Simulation summary

NpAgBr6 in C2/m, no. 12 by r2SCAN+rVV10 shifted to the HSE06 gap → refractive index at 589 nm (at 54° from c) 1.66, refractive index at 589 nm (at 31° from a) 2.19, refractive index at 589 nm (along b) 2.21
LuGeO3Cl in C2/m by r2SCAN shifted to the HSE06 gap → refractive index at 589 nm (at 4° from a) 1.91, refractive index at 589 nm (nearly perpendicular to the ab plane) 1.92, refractive index at 589 nm (along b) 1.94
K2PtS6H6 in P-3, no. 147 by r2SCAN+rVV10 shifted to the HSE06 gap → refractive index at 589 nm (across c) 2.17, refractive index at 589 nm (along c) 2.21
La4O3N2 in C2/m by r2SCAN shifted to the HSE06 gap → refractive index at 589 nm (at 25° from a) 2.32, refractive index at 589 nm (at 60° from c) 2.37, refractive index at 589 nm (along b) 2.38
KNaSrCl4 in Imma by r2SCAN+rVV10 shifted to the HSE06 gap → refractive index at 589 nm (along a) 1.59, refractive index at 589 nm (along b) 1.61, refractive index at 589 nm (along c) 1.60
GaLiH3 in P2_1/c, no. 14 by r2SCAN shifted to the HSE06 gap → refractive index at 589 nm (along b) 1.93, refractive index at 589 nm (at 19° from c) 1.96, refractive index at 589 nm (at 35° from a) 2.06
LiNaGe2Br6 in C2/c, no. 15 by r2SCAN+rVV10 shifted to the HSE06 gap → refractive index at 589 nm (at 23° from c) 2.10, refractive index at 589 nm (at 36° from a) 2.15, refractive index at 589 nm (along b) 2.17
Bi4SrSi3O13 in P6_3, no. 173 by r2SCAN shifted to the HSE06 gap → refractive index at 589 nm (across c) 2.09, refractive index at 589 nm (along c) 2.04
C16H12BClN2 in P2_1, no. 4 by r2SCAN+rVV10 shifted to the HSE06 gap → refractive index at 589 nm (at 30° from a) 1.86, refractive index at 589 nm (along b) 2.05, refractive index at 589 nm (at 23° from c) 2.25
ZrNp3Cs3Se8 in R-3m, no. 166 by r2SCAN+rVV10 shifted to the HSE06 gap → refractive index at 589 nm (across c) 2.17, refractive index at 589 nm (along c) 2.31
C24H10Cr2F4O10P2 in P-1, no. 2 by r2SCAN+rVV10 shifted to the HSE06 gap → refractive index at 589 nm (at 47° from a) 1.85, refractive index at 589 nm (at 43° from a) 1.98, refractive index at 589 nm (at 51° from c) 2.05
PuFeY2O8 in Cmmm, no. 65 by r2SCAN+U shifted to the HSE06 gap → refractive index at 589 nm (along a) 2.50, refractive index at 589 nm (along b) 2.25, refractive index at 589 nm (along c) 2.76
TiSrTeO6 in P-31c, no. 163 by r2SCAN shifted to the HSE06 gap → refractive index at 589 nm (across c) 1.98, refractive index at 589 nm (along c) 1.86
UPO4Cl in Cmcm, no. 63 by r2SCAN+U shifted to the HSE06 gap → refractive index at 589 nm (along a) 1.97, refractive index at 589 nm (along b) 1.86, refractive index at 589 nm (along c) 1.81
Au2K2Rb2O in Immm, no. 71 by r2SCAN shifted to the HSE06 gap → refractive index at 589 nm (along a) 2.38, refractive index at 589 nm (along b) 2.65, refractive index at 589 nm (along c) 2.41
ThS2Br2 in P-1, no. 2 by r2SCAN+rVV10 shifted to the HSE06 gap → refractive index at 589 nm (at 17° from c) 2.09, refractive index at 589 nm (at 31° from b) 2.18, refractive index at 589 nm (at 31° from a) 2.23
Mn2CaCl6 in C2/m, no. 12 by r2SCAN+U+rVV10 shifted to the HSE06 gap → refractive index at 589 nm (at 20° from c) 1.77, refractive index at 589 nm (at 20° from a) 1.80, refractive index at 589 nm (along b) 1.81
MoV2BaO8 in C2/m, no. 12 by r2SCAN+U shifted to the HSE06 gap → refractive index at 589 nm (at 12° from c) 2.36, refractive index at 589 nm (along b) 2.45, refractive index at 589 nm (at 13° from a) 2.56
PbRa3Se4 in Cmmm, no. 65 by r2SCAN+rVV10 shifted to the HSE06 gap → refractive index at 589 nm (along a) 2.65, refractive index at 589 nm (along b) 2.67, refractive index at 589 nm (along c) 2.72
InAu2CoO6 in C2/c, no. 15 by r2SCAN+U shifted to the HSE06 gap → refractive index at 589 nm (along c) 2.32, refractive index at 589 nm (along b) 2.84, refractive index at 589 nm (perpendicular to the bc plane) 2.88
Mg2NaKSb2 in P4mm, no. 99 by r2SCAN+rVV10 shifted to the HSE06 gap → refractive index at 589 nm (across c) 3.33, refractive index at 589 nm (along c) 3.32
rubidium beryllium borate fluoride in R-3c, no. 167 by r2SCAN shifted to the HSE06 gap → refractive index at 589 nm (across c) 1.49, refractive index at 589 nm (along c) 1.45
C10H16Cl2N2O4 in P2_1/c, no. 14 by r2SCAN+rVV10 shifted to the HSE06 gap → refractive index at 589 nm (along b) 1.67, refractive index at 589 nm (at 17° from c) 1.68, refractive index at 589 nm (at 51° from a) 2.12
Bi2LiKF8 in P-1, no. 2 by r2SCAN shifted to the HSE06 gap → refractive index at 589 nm (at 16° from b) 1.64, refractive index at 589 nm (at 30° from a) 1.67, refractive index at 589 nm (at 24° from c) 1.68
AgRbI4 in C2/m, no. 12 by r2SCAN+rVV10 shifted to the HSE06 gap → refractive index at 589 nm (along b) 1.95, refractive index at 589 nm (at 41° from c) 2.02, refractive index at 589 nm (at 33° from a) 5.69
Si2BAs in I-42d, no. 122 by r2SCAN shifted to the HSE06 gap → refractive index at 589 nm (across c) 3.60, refractive index at 589 nm (along c) 3.41
Bi3TaO7 in C2221 by r2SCAN shifted to the HSE06 gap → refractive index at 589 nm (along a) 2.49, refractive index at 589 nm (along b) 2.52, refractive index at 589 nm (along c) 2.47
PbCa2TeO6 in R3, no. 146 by r2SCAN shifted to the HSE06 gap → refractive index at 589 nm (across c) 2.06, refractive index at 589 nm (along c) 2.03
RuCrCa2O6 in P2_1/c, no. 14 by r2SCAN+U shifted to the HSE06 gap → refractive index at 589 nm (nearly perpendicular to the bc plane) 3.31, refractive index at 589 nm (along b) 3.36, refractive index at 589 nm (at 7° from c) 3.37
CoCa6N5 in P6_3/mcm, no. 193 by r2SCAN shifted to the HSE06 gap → refractive index at 589 nm (across c) 2.62, refractive index at 589 nm (along c) 2.27
RbKZnH4 in Cmcm by r2SCAN shifted to the HSE06 gap → refractive index at 589 nm (along a) 1.71, refractive index at 589 nm (along b) 1.72, refractive index at 589 nm (along c) 1.71
palladium(IV) fluoride in P2_12_12_1, no. 19 by r2SCAN shifted to the HSE06 gap → refractive index at 589 nm (along a) 2.18, refractive index at 589 nm (along b) 2.11, refractive index at 589 nm (along c) 2.23